- Ba6NiAu (P-31c): MS1 density of states within about 0.4 eV of the Fermi level 0.904 states/eV per atom
- orthorhombic Pd$_2$P (Cmc2$_1$), P-site Te (TeP) (9-fold site), 8.33% Te doping: HSE06 density of states within about 0.4 eV of the Fermi level 0.250 states/eV per atom
- Cr3Si-type V$_3$Pt, vanadium-site Mo ($\mathrm{Mo_{V}}$), site fraction 1/24: HSE06 density of states within about 0.4 eV of the Fermi level 0.786 states/eV per atom
- orthorhombic TaMo$_3$Se$_8$ (Imm2), Mo-site Bi (BiMo) (site 2 of 2), site fraction 1/6: r2SCAN density of states within about 0.4 eV of the Fermi level 0.448 states/eV per atom
- tetragonal Sr$_2$RhPt$_3$Si$_4$ (P$\bar{4}$m2), neutral native Rh interstitial ($\mathrm{Rh_{i}}$), 30-atom simulation cell: BEEF-vdW density of states within about 0.4 eV of the Fermi level 0.474 states/eV per atom
- trigonal Zr$_6$RhAs$_2$ (P31m), neutral missing Zr atom (VZr) (13-fold site), 27-atom simulation cell: optB88-vdW density of states within about 0.4 eV of the Fermi level 0.895 states/eV per atom
- orthorhombic Ca$_2$Cu (Pnma): BEEF-vdW density of states within about 0.4 eV of the Fermi level 0.798 states/eV per atom
- rhombohedral SrNiAl$_2$ (R$\bar{3}$m), Al-site Pb (PbAl), site fraction 1/16: HSE06 density of states within about 0.4 eV of the Fermi level 0.479 states/eV per atom
- trigonal Au$_2$Ag$_7$InSn$_2$ (P3m1), neutral N in an interstitial position ($\mathrm{N_{i}}$), 48-atom simulation cell: BEEF-vdW density of states within about 0.4 eV of the Fermi level 0.290 states/eV per atom
- orthorhombic Sc$_3$Zr (Pmmn): r2SCAN density of states within about 0.4 eV of the Fermi level 1.462 states/eV per atom, shear modulus (Hill average) 34.71 GPa, Young's modulus (Hill average) 88.39 GPa, Poisson's ratio (Hill average) 0.273, longitudinal speed of sound in a polycrystal 5.363 km/s, transverse speed of sound in a polycrystal 2.996 km/s
- ThCr2Si2-type SrRh$_2$As$_2$, As-site Pb (PbAs), site fraction 1/10: HSE06 density of states within about 0.4 eV of the Fermi level 0.401 states/eV per atom
- Hf2FeCu (Fm-3m), neutral Cu vacancy, 32-atom cell: r2SCAN density of states within about 0.4 eV of the Fermi level 0.694 states/eV per atom, spin polarisation near the Fermi level -6.20 %, net spin moment of the cell 2.081 μB, largest spin moment on one atom 1.621 μB
- orthorhombic PtPd$_2$Al (Fmmm): r2SCAN+rVV10 density of states within about 0.4 eV of the Fermi level 0.543 states/eV per atom
- monoclinic Ta$_2$W$_3$Mo$_2$ (C2/m), Ta-site Sc (ScTa), 25% Sc doping: r2SCAN-L density of states within about 0.4 eV of the Fermi level 0.559 states/eV per atom
- orthorhombic V$_4$AlB$_5$ (Amm2): r2SCAN density of states within about 0.4 eV of the Fermi level 0.425 states/eV per atom
- tetragonal ordered ZrSiTe$_{0.5}$Se$_{0.5}$ (P4mm), Se-site S (SSe), 12.5% S doping: PBEsol density of states within about 0.4 eV of the Fermi level 0.182 states/eV per atom
- Heusler TiCu$_2$Al, Cu-site Cr (CrCu), site fraction 1/16: HSE06 density of states within about 0.4 eV of the Fermi level 0.298 states/eV per atom
- monoclinic HfZr$_4$TiN$_6$ (Pm), N-site O (ON) (next to 2 Ti and 4 Zr), site fraction 1/12: r2SCAN+D3(BJ) density of states within about 0.4 eV of the Fermi level 0.341 states/eV per atom
- monoclinic Sn$_6$GeSi$_5$ (Pm), Sn-site Al (AlSn) (site 3 of 6), site fraction 1/12: PBEsol density of states within about 0.4 eV of the Fermi level 0.149 states/eV per atom
- Sr6RhPt (P-31c), neutral Pt vacancy, 32-atom cell: TM density of states within about 0.4 eV of the Fermi level 0.695 states/eV per atom
- Y2Ge (P31m), neutral Ge vacancy (site 1 of 2), 27-atom cell: PBEsol density of states within about 0.4 eV of the Fermi level 1.287 states/eV per atom
- monoclinic Ag$_4$Au$_4$Ga$_2$Sb (C2/m): PBEsol (remark: doubtful: the k-mesh, or the interpolation on it, may be too coarse) density of states within about 0.4 eV of the Fermi level 0.296 states/eV per atom
- tetragonal Ca$_2$MgGa$_3$Al$_4$ (P$\bar{4}$m2), neutral Mg on the Ca site (MgCa), 30-atom simulation cell: r2SCAN density of states within about 0.4 eV of the Fermi level 0.259 states/eV per atom
- tetragonal PbTe$_3$ (P4/nmm), Te-site Cl (ClTe) (next to 6 Te), site fraction 1/24: r2SCAN+rVV10+SOC density of states within about 0.4 eV of the Fermi level 0.430 states/eV per atom